WC gives D03 Fe3Ga (space group Fm-3m, No. 225) an average DOS within approximately ±0.4 eV of the Fermi level of 1.007 states/eV per atom, a spin polarisation near the Fermi level of -36.26 % and a largest on-site spin moment of 2.436 Bohr magnetons. As measured, it has an ordered moment of 1.5 μB (for Fe, 298 K, site A).
HSE06 hybrid DFT gives a (10-10) slab of rhombohedral LaPt4Zn2Al (space group R-3m, No. 166) (thickness t = 4.9 Å) an E_vac − EF of 3.69 eV.
DFT-LDA predicts that BaPdZnAl (space group R3m) has an average DOS within approximately ±0.2 eV of the Fermi level of 0.732 states/eV per atom and a mean Fermi velocity ⟨vF⟩ of 4.870 10⁵ m/s.
r2SCAN+SOC gives a neutral Mo antisite on the Si site (Mo_Si) (10-fold site) in tetragonal Mo3Si4 (space group I4/mmm, No. 139) (35-atom supercell, Mo-rich conditions) a defect formation enthalpy ΔHf of 1.95 eV.
HSE06 hybrid DFT gives Te-site Br (Br_Te) (4-fold site) in orthorhombic CsLaCdTe3 (space group Cmcm, No. 63) (1 in every 18 substituted) a calculated max. energy gap near EF of 2.403 eV and a calculated occupied-unoccupied gap of 0.000 eV.
r2SCAN+rVV10 predicts that tetragonal NbRuCoAl (space group P4mm, No. 99) (remark: not the ground state) has an average DOS within approximately ±0.4 eV of the Fermi level of 0.457 states/eV per atom, a spin polarisation near the Fermi level of 37.11 % and a largest on-site spin moment of 1.709 Bohr magnetons.
r2SCAN meta-GGA gives Sn-site In (In_Sn) in monoclinic SnGe2Si9 (space group Cm, No. 8) (1 in every 4 substituted) a cell parameter a of 17.29 angstrom, a b lattice parameter of 3.904 angstrom, a lattice parameter c of 7.885 angstrom, an average distance from the dopant site to its 4 nearest neighbors of 2.546 angstrom and a relative change in volume per atom of -0.082 %.
r2SCAN meta-GGA gives the (100) surface of NaBeP (space group P4/nmm) (13.1 Å film) a VBM depth below vacuum of 3.81 eV.
DFT-LDA gives the (110) surface of RhZnSb (space group F-43m) (12.8 Å film) an E_vac − EF of 4.82 eV.
PET-OMAD-S (machine-learned potential) gives a neutral Ta-on-Hf antisite in Hf2TaAu (space group P4/mmm) (32-atom cell, from the pure elements) (remark: doubtful: it relaxed to a cell whose proportions differ from the given one's by over 8%) a defect formation enthalpy ΔHf of 0.43 eV.
HISS+SOC predicts that a (100) slab of tetragonal HfNb2Si2 (space group P4/mbm, No. 127) (thickness t = 10.2 Å) (remark: doubtful: it includes the strain energy of another functional's geometry) has a surface energy γ of 3.03 J/m².
DFT-LDA gives a thin (100)-oriented layer of CaFeC (~12 Å thick, indexed on the ordered crystal's axes) an E_vac − EF of 3.60 eV.